First-principles data

SnSi7C8 [Pm] was studied in LAK (remark: doubtful: it includes the strain energy of another functional's geometry), where its E_form equals -0.1 eV atom⁻¹.